Na5Li2Hg [P4/nmm]
functional: r²SCAN
energy width of the hyperbolic regime: 0.00 eV
CIE 1976 a,b chroma: 2
color coordinate L*: 95
CIELAB a*: 0.00
CIELAB b*: 2
plasma energy (minimum over polarisation directions): 5.24 eV

tetragonal MgAuGa₄ [I4/mcm]
functional: r²SCAN
energy width of the hyperbolic regime: 0.00 eV
CIE 1976 a,b chroma: 1
color coordinate L*: 88
CIELAB a*: 0.00
CIELAB b*: -1
plasma energy (minimum over polarisation directions): 3.80 eV

trigonal Li₂CuSn₂ [P3̄m1]
functional: r²SCAN
energy width of the hyperbolic regime: 0.00 eV
CIE 1976 a,b chroma: 14
color coordinate L*: 63
CIELAB a*: 4
CIELAB b*: -13
plasma energy (minimum over polarisation directions): 5.38 eV

hexagonal Sr₃PdGa₅ [P6̄2m]
functional: r²SCAN
energy width of the hyperbolic regime: 0.18 eV
CIE 1976 a,b chroma: 20
color coordinate L*: 80
CIELAB a*: -1
CIELAB b*: 20
plasma energy (minimum over polarisation directions): 3.14 eV

Sc₂PbC MAX phase
functional: r²SCAN
energy width of the hyperbolic regime: 0.46 eV
CIE 1976 a,b chroma: 12
color coordinate L*: 78
CIELAB a*: -3
CIELAB b*: 12
plasma energy (minimum over polarisation directions): 1.57 eV

orthorhombic NaCa₂As₃ [Cmcm]
functional: r2SCAN+rVV10
energy width of the hyperbolic regime: 2.82 eV
CIE 1976 a,b chroma: 2
color coordinate L*: 70
CIELAB a*: 2
CIELAB b*: 0.00
plasma energy (minimum over polarisation directions): 1.07 eV

orthorhombic SrMg₄P [Cmcm]
functional: r²SCAN
energy width of the hyperbolic regime: 0.00 eV
CIE 1976 a,b chroma: 1
color coordinate L*: 85
CIELAB a*: 0.00
CIELAB b*: 1
plasma energy (minimum over polarisation directions): 1.74 eV

Zr3P2Te [P63/mmc]
functional: r²SCAN
energy width of the hyperbolic regime: 0.00 eV
CIE 1976 a,b chroma: 19
color coordinate L*: 79
CIELAB a*: 5
CIELAB b*: 19
plasma energy (minimum over polarisation directions): 3.07 eV

tetragonal Sn₂SbTe₂ [I4/mmm]
functional: r²SCAN
energy width of the hyperbolic regime: 0.00 eV
CIE 1976 a,b chroma: 2
color coordinate L*: 89
CIELAB a*: 2
CIELAB b*: 0.00
plasma energy (minimum over polarisation directions): 1.43 eV

tetragonal Ti₅MoAu₂ [P4̄m2]
functional: r2SCAN+rVV10
energy width of the hyperbolic regime: 0.00 eV
CIE 1976 a,b chroma: 6
color coordinate L*: 83
CIELAB a*: -1
CIELAB b*: 6
plasma energy (minimum over polarisation directions): 2.30 eV

orthorhombic CaMgCd [Imma]
functional: r²SCAN
energy width of the hyperbolic regime: 0.00 eV
CIE 1976 a,b chroma: 13
color coordinate L*: 91
CIELAB a*: -4
CIELAB b*: 12
plasma energy (minimum over polarisation directions): 5.27 eV

hexagonal BaPbSn₄ [P6/mmm]
functional: r²SCAN
energy width of the hyperbolic regime: 0.30 eV
CIE 1976 a,b chroma: 2
color coordinate L*: 86
CIELAB a*: -1
CIELAB b*: -2
plasma energy (minimum over polarisation directions): 3.52 eV

orthorhombic MoPtGe [Pnma]
functional: r²SCAN
energy width of the hyperbolic regime: 0.00 eV
CIE 1976 a,b chroma: 5
color coordinate L*: 76
CIELAB a*: 4
CIELAB b*: 3
plasma energy (minimum over polarisation directions): 2.53 eV

tetragonal CaMgIn₄ [P4/mmm]
functional: r²SCAN
energy width of the hyperbolic regime: 0.00 eV
CIE 1976 a,b chroma: 2
color coordinate L*: 93
CIELAB a*: -1
CIELAB b*: 2
plasma energy (minimum over polarisation directions): 5.73 eV

cubic Li₂PdGa [F4̄3m]
functional: r²SCAN
energy width of the hyperbolic regime: 0.00 eV
CIE 1976 a,b chroma: 19
color coordinate L*: 93
CIELAB a*: -4
CIELAB b*: 19
plasma energy (minimum over polarisation directions): 7.59 eV

orthorhombic Sr₃In₁₁ [Immm]
functional: r²SCAN
energy width of the hyperbolic regime: 0.00 eV
CIE 1976 a,b chroma: 2
color coordinate L*: 85
CIELAB a*: -2
CIELAB b*: -2
plasma energy (minimum over polarisation directions): 3.99 eV